According to GGA-PBEsol, AlMg [#129] has an electrical resistivity due to phonon scattering at 300 K along the least resistive direction of 4.17 uOhm cm, a resistivity anisotropy ρ_max/ρ_min of 1.47, a ρph(77 K) from Ziman's resistivity formula of 0.68 uOhm cm, a temperature coefficient of the phonon-limited resistivity at 300 K of 0.369 % per K, a Drude relaxation time at 300 K of 11.5 fs and a DFT-PBEsol intraband plasma frequency of 9.55 eV.